Relaxed structures from a DFT study of one NO molecule in amorphous As2Se3

They can include metastable forms, forms that only their symmetry keeps from distorting, and reference structures, such as a clean host or a free molecule. Many lattices were held, and may come from another functional. Learned potentials proposed many of the starting structures, and made any amorphous part.

A cell of the film with one added NO (42 As, 1 N, 1 O and 63 Se atoms, net moment 1 μB), relaxed in r2SCAN+rVV10:
107
Lattice="14.5359 -0.3876 0.4641 -0.3827 14.5631 0.4318 0.491 0.4593 14.5734" pbc="T T T"
As 1.484 10.421 0.432
Se 1.335 1.833 0.618
As 2.296 14.377 0.898
Se 1.497 8.1 1.145
As 7.321 1.144 1.153
Se 8.849 12.965 1.421
As 6.566 12.121 1.454
Se 11.381 6.785 1.597
Se 5.939 2.959 1.946
As 5.964 8.665 1.962
As 12.949 5.06 2.286
As 12.734 8.712 2.272
Se 2.921 11.195 2.258
As 9.223 3.794 2.457
Se 1.917 5.037 2.514
Se 7.765 7.129 2.497
Se 10.857 10.259 2.509
As 4.265 5.578 2.64
As 2.165 2.601 2.727
As 12.658 11.929 2.742
Se 5.625 13.97 2.681
Se 8.769 1.49 3.055
Se 11.489 3.405 3.281
Se 6.525 10.587 3.339
Se 4.222 7.874 3.44
Se 11.719 13.902 3.696
Se 0.116 2.404 3.976
As 1.348 11.182 4.079
Se 13.388 8.342 4.553
As 7.024 6.53 4.725
Se 1.595 13.513 4.706
N 4.672 3.567 4.932
O 5.779 3.266 5.192
Se 8.851 5.067 5.319
As 11.373 7.205 5.304
As 1.24 3.82 5.599
Se 9.174 11.644 5.636
Se 7.969 8.536 5.703
Se 2.748 10.173 5.799
Se 10.321 0.236 6.023
Se 12.47 5.134 5.955
As 12.176 13.886 6.081
Se 2.796 2.095 6.34
As 4.797 12.669 6.335
Se 6.642 14.255 6.292
Se 1.114 7.017 6.424
As 11.437 11.526 6.452
Se 4.479 5.956 6.929
Se 10.528 2.345 7.001
As 1.18 13.395 7.07
Se 11.108 8.081 7.548
As 8.003 12.666 7.498
Se 8.325 5.393 7.58
Se 13.919 9.619 7.686
As 1.548 11.027 7.675
Se 6.077 11.129 7.702
As 8.715 7.807 7.857
Se 14.364 3.247 7.972
As 13.703 5.589 7.96
Se 3.363 13.557 8.112
Se 5.352 2.169 8.311
As 2.545 6.543 8.263
As 3.048 2.905 8.631
As 5.705 7.274 8.558
Se 3.678 8.655 8.841
Se 11.216 12.028 8.791
As 10.508 1.907 9.387
Se 1.531 1.166 9.546
As 12.711 10.265 9.641
Se 11.335 4.147 9.703
Se 6.431 13.974 9.947
Se 5.529 5.412 10.063
Se 8.454 2.891 10.242
As 7.919 10.856 10.216
As 6.376 1.602 10.408
Se 0.311 4.723 10.8
Se 14.315 11.729 10.817
As 1.78 9.382 10.956
Se 6.43 9.304 11.375
Se 9.887 10.022 11.389
As 0.957 2.505 11.523
Se 8.876 6.538 11.462
Se 3.183 11.338 11.55
As 3.875 0.772 11.727
Se 3.273 3.169 11.771
As 7.172 12.689 11.832
Se 12.637 13.048 11.807
As 12.486 4.305 11.879
As 6.582 6.112 12.096
Se 2.881 7.598 12.083
Se 9.25 13.798 12.277
Se 12.168 2.061 12.617
As 8.392 8.586 12.649
Se 6.823 3.871 12.884
Se 14.566 9.034 13.183
Se 1.638 14.324 13.404
Se 3.979 10.747 13.641
As 1.088 7.523 13.735
Se 5.21 0.752 13.766
As 12.16 11.802 13.836
As 9.639 12.128 13.968
As 5.08 3.994 14.563
Se 10.093 4.062 14.657
Se 13.784 4.252 14.817
Se 5.124 6.446 14.866
As 12.002 2.624 15.013
Se 12.991 13.58 15.217

A cell of the film with one added NO (42 As, 1 N, 1 O and 63 Se atoms, net moment 1 μB), relaxed in r2SCAN+rVV10:
107
Lattice="14.5359 -0.3876 0.4641 -0.3827 14.5631 0.4318 0.491 0.4593 14.5734" pbc="T T T"
Se 4.549 5.94 0.445
As 11.527 2.127 0.487
As 1.535 10.415 0.482
Se 1.295 1.581 0.687
As 2.347 14.201 0.835
As 7.241 1.119 1.241
Se 1.475 8.079 1.152
Se 11.358 6.738 1.606
As 6.401 12.049 1.576
Se 8.677 12.881 1.556
Se 5.89 2.933 2.088
As 5.817 8.573 2.101
As 12.69 8.663 2.31
Se 3.012 11.074 2.322
As 12.915 5.028 2.368
As 9.203 3.756 2.485
Se 1.86 4.791 2.474
Se 7.62 7.024 2.577
Se 10.791 10.169 2.575
Se 5.415 13.987 2.675
As 2.131 2.343 2.798
As 4.172 5.466 2.782
As 12.547 11.892 2.791
Se 8.768 1.445 3.088
Se 11.446 3.399 3.384
Se 6.52 10.485 3.441
Se 4.079 7.759 3.597
Se 11.537 13.828 3.736
As 1.266 10.863 3.978
Se 0.145 2.141 4.147
Se 0.69 13.183 4.437
Se 13.354 8.229 4.587
As 6.982 6.462 4.853
As 11.363 7.089 5.349
As 1.021 4.057 5.388
Se 8.746 4.936 5.472
Se 9.23 11.444 5.647
Se 8.065 8.466 5.683
As 4.859 12.526 5.732
Se 3.236 3.109 5.895
Se 2.7 10.317 5.856
Se 6.773 14.028 5.868
Se 12.471 5.042 6.065
As 12.091 13.863 6.097
Se 10.261 0.205 6.183
Se 1.145 7.061 6.412
As 11.466 11.473 6.511
As 1.194 13.629 6.728
Se 3.515 14.159 6.925
Se 4.593 6.132 7.03
Se 10.573 2.311 7.144
Se 5.856 11.079 7.44
As 7.85 12.476 7.356
Se 11.197 8.064 7.548
Se 8.326 5.459 7.724
As 1.621 11.401 7.695
Se 14.091 9.822 7.807
As 8.795 7.863 7.876
Se 5.644 2.434 7.974
Se 14.589 3.347 8.045
As 13.744 5.615 8.015
As 3.361 3.217 8.319
As 2.555 6.592 8.273
O 13.262 0.154 8.646
As 5.689 7.442 8.745
Se 11.114 11.923 8.844
Se 3.584 8.732 8.911
Se 1.979 1.282 8.969
N 13.121 1.112 9.301
As 10.441 1.997 9.567
Se 7.197 14.396 9.615
As 12.741 10.296 9.73
Se 11.397 4.204 9.833
As 6.458 1.758 10.135
Se 5.417 5.55 10.208
As 7.875 10.859 10.162
Se 8.425 3.156 10.32
Se 0.455 4.603 10.802
As 1.095 2.273 11.038
As 1.687 9.451 10.984
Se 14.171 11.856 10.967
Se 9.803 10.091 11.406
Se 6.386 9.466 11.531
As 7.122 12.93 11.502
Se 8.771 6.592 11.552
Se 3.177 11.329 11.56
As 3.957 0.602 11.671
Se 3.284 2.945 11.773
As 12.653 4.241 11.934
Se 12.297 12.95 11.892
Se 2.715 7.611 12.077
As 6.504 6.151 12.259
Se 9.131 13.814 12.476
Se 12.296 2.006 12.698
As 8.345 8.665 12.732
Se 6.705 3.87 12.967
Se 14.508 9.182 13.253
Se 1.675 14.192 13.338
Se 3.993 10.727 13.639
Se 5.259 0.654 13.726
As 0.942 7.601 13.756
As 11.927 11.688 13.94
As 9.411 12.059 14.088
As 5.01 3.969 14.698
Se 10.138 4.065 14.695
Se 13.845 4.166 14.962
Se 12.864 13.473 15.227

A cell of the film with one added NO (42 As, 1 N, 1 O and 63 Se atoms, net moment 1 μB), relaxed in r2SCAN+rVV10:
107
Lattice="14.5359 -0.3876 0.4641 -0.3827 14.5631 0.4318 0.491 0.4593 14.5734" pbc="T T T"
Se 4.571 5.981 0.441
As 11.53 2.114 0.487
As 1.555 10.442 0.5
Se 1.312 1.624 0.676
As 2.36 14.239 0.848
Se 1.498 8.11 1.188
As 7.245 1.151 1.255
Se 8.687 12.92 1.529
Se 11.35 6.718 1.639
As 6.414 12.084 1.566
Se 5.888 2.965 2.09
As 5.843 8.61 2.095
As 12.682 8.656 2.31
Se 3.022 11.118 2.343
As 12.924 5.011 2.37
As 9.222 3.768 2.495
Se 1.869 4.851 2.466
Se 7.639 7.055 2.578
Se 10.773 10.149 2.564
Se 5.421 14.011 2.679
As 2.143 2.403 2.783
As 4.182 5.511 2.777
As 12.517 11.883 2.811
Se 8.747 1.472 3.123
Se 11.46 3.37 3.376
Se 6.567 10.517 3.425
Se 4.11 7.803 3.599
Se 11.471 13.806 3.72
As 1.262 10.883 3.982
Se 0.144 2.182 4.102
Se 0.649 13.19 4.453
Se 13.352 8.26 4.593
As 6.979 6.49 4.845
As 1.006 4.066 5.404
Se 8.748 4.966 5.447
As 11.356 7.133 5.357
Se 8.063 8.488 5.689
Se 9.286 11.425 5.712
As 4.88 12.505 5.712
Se 3.199 3.078 5.929
Se 2.687 10.335 5.868
Se 6.795 14.005 5.856
Se 12.446 5.073 6.064
As 12.102 13.955 6.081
Se 10.247 0.197 6.226
Se 1.134 7.057 6.427
As 11.529 11.553 6.544
As 1.22 13.664 6.721
Se 3.548 14.17 6.873
Se 4.578 6.127 7.027
Se 10.456 2.339 7.128
Se 5.865 11.072 7.442
As 7.855 12.473 7.378
Se 11.199 8.104 7.56
Se 8.344 5.471 7.708
As 1.639 11.443 7.712
Se 14.12 9.835 7.85
As 8.797 7.877 7.88
Se 5.595 2.436 8.009
Se 14.502 3.311 8.004
As 13.73 5.602 8.018
As 3.3 3.2 8.349
As 2.548 6.588 8.283
As 5.686 7.442 8.729
N 12.92 14.101 8.746
Se 3.582 8.729 8.917
Se 11.148 11.953 8.889
O 13.062 0.463 8.998
Se 1.909 1.274 9.014
As 10.392 1.999 9.542
Se 7.149 14.396 9.62
Se 11.401 4.185 9.816
As 12.771 10.296 9.766
As 6.434 1.761 10.156
Se 5.429 5.554 10.201
As 7.849 10.872 10.172
Se 8.413 3.161 10.322
Se 0.43 4.616 10.799
As 1.704 9.442 11.014
Se 14.21 11.821 11.02
As 1.076 2.297 11.088
Se 9.798 10.115 11.395
Se 8.787 6.602 11.543
Se 6.385 9.461 11.542
As 7.116 12.943 11.521
Se 3.191 11.33 11.577
As 3.946 0.619 11.679
Se 3.281 2.967 11.771
As 12.626 4.24 11.935
Se 12.356 12.96 11.923
Se 2.743 7.611 12.113
As 6.516 6.17 12.247
Se 9.152 13.816 12.44
Se 12.269 2.003 12.689
As 8.36 8.673 12.727
Se 6.712 3.893 12.972
Se 14.531 9.174 13.285
Se 1.677 14.208 13.361
Se 5.265 0.681 13.722
Se 4.012 10.744 13.659
As 0.978 7.604 13.801
As 11.928 11.674 13.943
As 9.414 12.078 14.074
As 5.014 4.009 14.7
Se 10.134 4.046 14.702
Se 13.839 4.164 14.949
Se 12.875 13.444 15.233

A cell of the film with one added NO (42 As, 1 N, 1 O and 63 Se atoms, net moment 1 μB), relaxed in r2SCAN+rVV10:
107
Lattice="14.5359 -0.3876 0.4641 -0.3827 14.5631 0.4318 0.491 0.4593 14.5734" pbc="T T T"
As 1.482 10.404 0.379
As 11.467 2.194 0.484
Se 1.257 1.737 0.566
As 2.263 14.303 0.85
Se 1.451 8.085 1.102
As 7.19 1.219 1.265
Se 11.353 6.868 1.579
As 6.294 12.203 1.65
Se 8.647 12.966 1.627
Se 5.87 3.075 2.07
As 5.62 8.76 2.161
Se 2.912 11.139 2.231
As 12.885 5.116 2.3
As 12.742 8.745 2.312
As 9.151 3.865 2.445
Se 1.823 4.958 2.43
Se 7.491 7.238 2.536
Se 10.897 10.33 2.564
As 2.082 2.515 2.666
As 4.14 5.598 2.672
Se 5.405 14.131 2.799
As 12.682 12.004 2.852
Se 8.713 1.574 3.112
Se 11.404 3.488 3.304
Se 6.313 10.662 3.54
Se 3.957 7.813 3.653
Se 11.671 13.959 3.753
As 1.302 11.094 4.03
Se 14.599 1.92 4.419
Se 13.365 8.282 4.589
Se 1.394 13.454 4.572
As 6.904 6.572 4.789
Se 8.689 5.027 5.32
As 11.35 7.151 5.331
As 1.112 3.886 5.479
Se 9.258 11.525 5.609
Se 8.037 8.515 5.67
Se 2.692 10.196 5.823
Se 12.411 5.07 6.003
Se 6.709 14.053 6.041
Se 10.239 0.174 6.131
Se 2.977 2.406 6.079
As 4.767 12.582 6.088
As 12.123 13.946 6.141
Se 1.057 6.996 6.435
As 11.498 11.551 6.495
Se 4.426 5.889 6.945
As 1.197 13.489 6.963
Se 10.325 2.312 7.053
As 7.915 12.469 7.394
Se 5.955 11.003 7.493
Se 8.313 5.406 7.607
Se 11.121 8.082 7.553
As 1.555 11.158 7.694
Se 13.967 9.631 7.808
Se 3.443 13.699 7.819
Se 14.38 3.184 7.946
As 8.727 7.822 7.853
As 13.676 5.511 7.992
Se 5.455 2.22 8.125
As 2.486 6.502 8.268
As 3.144 2.951 8.426
As 5.658 7.186 8.579
Se 3.634 8.604 8.809
Se 11.2 12.045 8.82
Se 1.671 1.127 9.289
As 10.373 1.907 9.448
Se 11.38 4.092 9.717
As 12.693 10.3 9.711
Se 7.033 14.205 9.739
Se 5.337 5.373 10.124
As 6.4 1.616 10.247
As 7.886 10.79 10.171
Se 8.39 3.022 10.276
Se 0.36 4.61 10.792
As 1.753 9.399 10.909
Se 14.281 11.789 10.869
Se 8.786 6.356 11.182
As 1.003 2.327 11.308
Se 6.402 9.245 11.335
Se 9.814 9.983 11.389
Se 3.223 11.298 11.505
As 7.04 12.723 11.636
As 3.924 0.62 11.688
Se 3.278 2.988 11.764
As 12.539 4.24 11.875
Se 12.637 13.127 11.887
Se 2.777 7.573 12.035
As 6.555 6.042 12.071
Se 9.093 13.774 12.382
As 8.368 8.355 12.49
Se 12.163 2.027 12.687
Se 6.721 3.829 12.956
Se 14.545 9.12 13.154
Se 1.656 14.191 13.347
Se 3.986 10.681 13.601
As 0.987 7.558 13.691
Se 5.205 0.672 13.764
N 7.871 11.15 13.895
As 12.233 11.904 13.944
As 9.654 12.289 14.125
O 7.713 10.162 14.595
As 5.007 4.077 14.657
Se 10.052 4.085 14.656
Se 13.755 4.263 14.869
Se 5.046 6.517 14.897
Se 13.098 13.649 15.307

A cell of the film with one added NO (42 As, 1 N, 1 O and 63 Se atoms, net moment 1 μB), relaxed in r2SCAN+rVV10:
107
Lattice="14.5359 -0.3876 0.4641 -0.3827 14.5631 0.4318 0.491 0.4593 14.5734" pbc="T T T"
Se 4.53 6.01 0.357
As 1.468 10.386 0.397
As 11.456 2.193 0.494
Se 1.275 1.677 0.62
As 2.302 14.265 0.847
Se 1.427 8.062 1.1
As 7.199 1.184 1.244
Se 8.621 12.882 1.42
As 6.264 12.103 1.539
Se 11.324 6.822 1.618
Se 5.864 3.012 2.084
As 5.618 8.66 2.156
As 12.881 5.087 2.327
As 12.709 8.715 2.308
Se 2.897 11.103 2.25
As 9.156 3.819 2.489
Se 1.815 4.888 2.456
Se 10.857 10.305 2.452
Se 7.485 7.149 2.57
As 2.089 2.449 2.726
As 4.129 5.533 2.701
As 12.622 11.982 2.81
Se 5.463 14.048 2.758
Se 8.734 1.508 3.088
Se 11.415 3.451 3.339
Se 6.295 10.62 3.468
Se 3.949 7.76 3.664
Se 11.574 13.918 3.712
As 1.244 11.003 4.003
Se 14.6 1.853 4.472
Se 1.065 13.375 4.522
Se 13.294 8.336 4.615
As 6.889 6.525 4.832
Se 8.671 4.988 5.385
As 11.311 7.157 5.362
As 1.043 3.935 5.462
Se 8.004 8.491 5.688
Se 9.238 11.487 5.656
Se 2.695 10.255 5.8
Se 12.414 5.091 6.03
As 4.769 12.654 5.976
Se 3.024 2.607 6.058
As 12.105 13.931 6.082
Se 6.712 14.109 6.094
Se 10.236 0.158 6.153
Se 1.095 6.991 6.437
As 11.5 11.546 6.491
As 1.122 13.502 6.912
Se 10.397 2.316 7.026
Se 4.469 5.932 7.014
Se 5.877 11.048 7.422
As 7.873 12.458 7.42
Se 11.107 8.104 7.575
Se 3.398 13.85 7.612
Se 8.304 5.416 7.667
As 1.574 11.207 7.684
As 8.709 7.836 7.88
Se 14.017 9.607 7.858
Se 14.391 3.224 7.982
As 13.689 5.549 8.008
Se 5.466 2.304 8.141
As 2.503 6.537 8.3
As 3.149 3.039 8.429
As 5.677 7.232 8.659
Se 3.638 8.65 8.836
Se 11.286 12.123 8.806
Se 1.7 1.176 9.247
As 10.432 1.914 9.415
Se 11.36 4.116 9.731
As 12.746 10.369 9.728
Se 6.688 14.114 9.782
Se 5.367 5.436 10.216
As 7.68 10.789 10.155
As 6.358 1.658 10.276
Se 8.422 2.956 10.301
Se 0.343 4.623 10.805
Se 14.384 11.835 10.836
As 1.784 9.414 10.916
Se 9.783 10.011 11.059
As 0.99 2.335 11.282
Se 8.823 6.4 11.254
Se 6.412 9.215 11.52
Se 3.283 11.289 11.537
As 3.92 0.67 11.683
As 7.021 12.726 11.712
Se 3.242 3.022 11.794
Se 12.798 13.239 11.849
As 12.524 4.246 11.889
Se 2.774 7.572 12.041
Se 9.187 13.705 12.144
As 6.612 6.098 12.158
As 8.534 8.5 12.501
Se 12.138 2.036 12.693
Se 6.758 3.848 12.974
Se 14.545 9.134 13.145
Se 1.672 14.199 13.344
Se 3.99 10.658 13.648
Se 5.222 0.695 13.746
As 0.963 7.56 13.676
N 8.196 10.767 13.833
As 12.317 11.958 13.849
As 9.738 12.272 13.933
As 5.023 4.029 14.659
Se 10.064 4.122 14.696
Se 13.762 4.239 14.893
O 7.807 10.466 14.954
Se 13.084 13.679 15.294

A cell of the film (42 As and 63 Se atoms), relaxed in r2SCAN+rVV10:
105
Lattice="14.5359 -0.3876 0.4641 -0.3827 14.5631 0.4318 0.491 0.4593 14.5734" pbc="T T T"
Se 4.598 5.935 0.42
As 11.506 2.141 0.489
As 1.56 10.404 0.503
Se 1.301 1.645 0.666
As 2.303 14.231 0.801
As 7.267 1.108 1.209
Se 1.508 8.07 1.18
Se 8.743 12.914 1.423
As 6.481 12.035 1.505
Se 11.36 6.739 1.647
Se 5.89 2.899 2.072
As 5.894 8.577 2.078
As 12.713 8.659 2.326
Se 3.018 11.092 2.342
As 12.926 5.018 2.356
As 9.204 3.742 2.51
Se 1.889 4.857 2.51
Se 10.83 10.199 2.511
Se 7.679 7.02 2.596
Se 5.503 13.937 2.647
As 12.597 11.902 2.734
As 2.133 2.401 2.779
As 4.217 5.481 2.758
Se 8.772 1.423 3.076
Se 11.464 3.373 3.36
Se 6.577 10.505 3.401
Se 4.147 7.779 3.566
Se 11.603 13.835 3.703
As 1.291 10.883 4.011
Se 0.105 2.197 4.052
Se 0.818 13.22 4.522
Se 13.338 8.276 4.623
As 6.987 6.46 4.852
As 1.016 3.984 5.449
As 11.349 7.121 5.373
Se 8.758 4.936 5.457
Se 8.039 8.458 5.733
Se 9.247 11.483 5.667
Se 2.727 10.252 5.858
As 4.872 12.567 5.92
Se 3.104 2.813 6.018
Se 12.459 5.061 6.049
Se 6.755 14.097 6.048
Se 10.301 0.168 6.106
As 12.154 13.843 6.066
Se 1.139 6.984 6.47
As 11.504 11.47 6.493
As 1.167 13.508 6.865
Se 4.546 6.027 7.028
Se 10.573 2.285 7.057
Se 3.466 14.004 7.29
As 7.94 12.52 7.435
Se 5.952 11.078 7.529
Se 11.167 8.053 7.593
Se 8.325 5.398 7.718
As 1.614 11.247 7.722
Se 14.072 9.677 7.839
As 8.768 7.809 7.915
Se 14.438 3.237 8.014
As 13.712 5.548 8.034
Se 5.508 2.366 8.124
As 2.559 6.541 8.324
As 3.192 3.115 8.411
As 5.712 7.35 8.69
Se 11.252 12.034 8.812
Se 3.637 8.679 8.909
Se 1.753 1.235 9.196
As 10.51 1.894 9.448
As 12.754 10.318 9.731
Se 11.329 4.136 9.777
Se 6.464 14.064 9.794
Se 5.489 5.484 10.193
As 7.778 10.851 10.197
As 6.342 1.67 10.268
Se 8.455 2.894 10.307
Se 0.338 4.687 10.795
Se 14.282 11.832 10.916
As 1.757 9.415 11.004
As 1.002 2.395 11.233
Se 9.801 10.081 11.3
Se 8.859 6.545 11.548
Se 6.39 9.309 11.497
Se 3.221 11.318 11.589
As 3.886 0.736 11.655
As 7.042 12.774 11.732
Se 3.235 3.093 11.788
Se 12.509 13.08 11.823
As 12.53 4.262 11.919
Se 2.798 7.592 12.115
As 6.574 6.127 12.231
Se 9.134 13.818 12.281
Se 12.207 2.028 12.683
As 8.416 8.636 12.683
Se 6.766 3.853 12.959
Se 14.557 9.131 13.254
Se 1.615 14.277 13.306
Se 5.213 0.7 13.703
Se 4.025 10.721 13.674
As 1.01 7.57 13.777
As 12.03 11.791 13.825
As 9.507 12.116 13.94
As 5.046 3.958 14.668
Se 10.107 4.071 14.714
Se 13.806 4.196 14.907
Se 12.899 13.543 15.205

A cell of the film with one added NO (42 As, 1 N, 1 O and 63 Se atoms, net moment 1 μB), relaxed in r2SCAN+rVV10:
107
Lattice="14.635 -0.0197 0.0833 -0.0248 14.6683 -0.4297 0.09 -0.4382 14.8518" pbc="T T T"
Se 5.583 11.794 -0.252
As 2.025 4.805 -0.092
As 10.568 9.53 0.073
Se 4.06 5.968 0.544
Se 2.538 13.717 0.483
As 3.341 11.442 0.565
Se 11.928 11.436 0.57
Se 13.751 9.957 0.825
Se 7.506 0.427 1.08
As 6.981 10.479 1.254
As 9.15 13.408 1.274
As 10.351 1.845 1.793
Se 12.721 6.48 1.768
As 10.327 6.582 1.974
Se 12.428 3.055 2.106
Se 6.077 3.397 2.227
Se 0.993 7.871 2.26
Se 0.377 1.11 2.409
Se 10.145 8.974 2.393
As 13.351 8.598 2.795
As 1.991 14.184 2.775
Se 7.978 12.013 2.852
Se 0.616 12.182 2.904
Se 10.495 -0.032 3.342
As 7.107 1.45 3.254
Se 6.881 7.215 3.267
Se 2.832 3.174 3.497
Se 5.284 -0.093 3.611
As 2.2 9.259 3.858
As 4.893 4.237 4.168
Se 10.252 5.76 4.236
Se 14.345 4.778 4.416
As 12.597 3.122 4.496
As 13.843 0.957 4.59
As 7.841 5.549 4.716
Se 12.447 11.966 4.788
Se 3.113 7.303 4.945
As 7.633 8.845 4.915
As 0.163 12.088 5.255
As 4.121 0.88 5.478
As 1.57 3.821 5.497
Se 0.643 9.718 5.635
Se 5.692 10.028 5.654
Se 5.708 2.706 5.881
Se 11.12 8.733 6.099
Se 0.691 1.705 6.241
Se 9.352 11.852 6.215
Se 8.382 0.58 6.536
As 9.651 2.681 6.515
Se 4.906 13.714 6.459
Se 7.817 7.097 6.596
As 3.988 8.658 6.744
As 11.521 10.999 6.795
As 11.954 0.077 7.043
As 12.421 5.526 7.536
As 9.722 13.879 7.526
As 12.706 7.954 7.744
Se 8.405 4.104 8.047
Se 5.184 6.935 7.957
Se 11.31 2.152 8.153
Se 0.085 5.25 8.203
Se 3.425 13.54 8.282
As 3.606 4.274 8.372
Se 13.376 13.922 8.354
As 6.783 2.422 8.732
Se 5.561 10.919 8.877
As 7.528 9.531 9.142
Se 3.143 6.48 9.236
As 7.215 13.858 9.348
Se 11.418 6.731 9.356
Se 2.199 2.663 9.575
As 14.537 3.322 9.743
As 9.212 11.268 9.838
Se 5.458 4.075 9.922
As 4.944 0.219 10.07
Se 1.81 9.636 10.154
As 11.742 13.759 10.157
Se 7.998 1.372 10.528
As 12.521 10.308 10.587
Se 7.666 6.473 10.992
As 0.403 7.787 10.981
Se 4.909 11.296 11.111
Se 6.768 8.652 11.229
Se 10.286 9.754 11.34
Se 8.047 12.769 11.335
N 1.496 -0.058 11.447
Se 12.316 1.184 11.623
Se 13.02 12.401 11.662
As 3.49 9.425 11.84
Se 10.1 4.537 11.928
Se 14.447 4.198 12.033
As 2.059 4.975 12.289
Se 4.422 -0.149 12.378
O 0.788 0.024 12.373
Se 13.429 9.001 12.37
As 4.053 2.225 12.637
As 9.093 6.521 12.901
Se 1.526 7.23 13.034
As 10.39 1.339 13.073
Se 2.269 10.924 13.303
As 5.609 5.167 13.453
Se 6.202 2.845 13.557
Se 11.046 3.53 13.845
Se 8.572 10.127 14.236
Se 2.707 2.056 14.629
Se 7.555 5.866 14.668
Se 11.461 0.147 14.856

A cell of the film with one added NO (42 As, 1 N, 1 O and 63 Se atoms, net moment 1 μB), relaxed in r2SCAN+rVV10:
107
Lattice="14.635 -0.0197 0.0833 -0.0248 14.6683 -0.4297 0.09 -0.4382 14.8518" pbc="T T T"
Se 5.595 11.795 -0.251
As 1.996 4.784 -0.123
As 10.585 9.537 0.076
Se 4.03 5.935 0.532
Se 2.536 13.697 0.484
As 3.354 11.428 0.564
Se 11.948 11.438 0.585
Se 13.763 9.947 0.834
Se 7.518 0.422 1.076
As 6.994 10.48 1.252
As 9.164 13.405 1.274
As 10.362 1.842 1.796
Se 12.718 6.47 1.76
As 10.324 6.585 1.967
Se 12.448 3.037 2.097
Se 6.082 3.385 2.222
Se 0.998 7.848 2.257
Se 0.391 1.091 2.409
Se 10.158 8.976 2.396
As 13.356 8.579 2.797
As 2.004 14.165 2.778
Se 7.989 12.014 2.852
Se 0.628 12.166 2.912
Se 10.509 -0.037 3.342
As 7.114 1.44 3.251
Se 6.886 7.221 3.257
Se 2.838 3.167 3.488
Se 5.29 -0.103 3.602
As 2.205 9.237 3.853
As 4.9 4.228 4.163
Se 10.248 5.745 4.221
Se 14.354 4.77 4.407
As 12.608 3.113 4.488
As 13.853 0.948 4.588
As 7.837 5.548 4.706
Se 12.458 11.952 4.789
Se 3.122 7.287 4.947
As 7.634 8.846 4.912
As 0.172 12.066 5.262
As 4.119 0.871 5.464
As 1.579 3.814 5.489
Se 0.648 9.693 5.631
Se 5.691 10.024 5.652
Se 5.707 2.695 5.876
Se 11.125 8.723 6.103
Se 0.699 1.7 6.238
Se 9.356 11.841 6.211
Se 4.9 13.698 6.439
Se 8.376 0.567 6.528
As 9.645 2.667 6.488
Se 7.818 7.093 6.588
As 3.991 8.649 6.744
As 11.525 10.989 6.795
As 11.957 0.065 7.032
As 12.429 5.529 7.532
As 9.726 13.872 7.514
As 12.711 7.954 7.749
Se 8.407 4.097 8.021
Se 5.192 6.932 7.96
Se 11.312 2.149 8.122
Se 0.093 5.252 8.191
Se 3.445 13.53 8.282
As 3.624 4.277 8.365
Se 13.366 13.934 8.362
As 6.791 2.416 8.721
Se 5.579 10.91 8.874
As 7.549 9.527 9.142
Se 3.154 6.475 9.244
As 7.229 13.855 9.339
Se 11.429 6.726 9.36
Se 2.203 2.652 9.529
As 14.542 3.309 9.71
As 9.225 11.274 9.836
Se 5.473 4.071 9.918
As 4.962 0.21 10.074
Se 1.829 9.632 10.145
As 11.729 13.793 10.164
Se 8.017 1.371 10.511
As 12.544 10.353 10.602
Se 7.676 6.473 11.001
As 0.399 7.801 10.971
Se 4.928 11.281 11.11
Se 6.78 8.654 11.228
Se 10.312 9.772 11.342
Se 8.05 12.77 11.33
O 0.968 0.393 11.575
Se 12.286 1.226 11.619
Se 13.003 12.453 11.694
As 3.502 9.414 11.836
Se 14.443 4.178 12.004
Se 10.107 4.556 11.951
As 2.049 4.965 12.265
Se 4.444 -0.175 12.37
Se 13.454 9.036 12.376
As 4.048 2.191 12.608
N 0.87 0.107 12.704
As 9.078 6.524 12.927
Se 1.521 7.219 13.017
As 10.371 1.362 13.085
Se 2.281 10.91 13.301
As 5.588 5.15 13.446
Se 6.175 2.827 13.557
Se 11.049 3.544 13.868
Se 8.588 10.131 14.237
Se 2.657 2.025 14.576
Se 7.524 5.851 14.675
Se 11.455 0.147 14.848
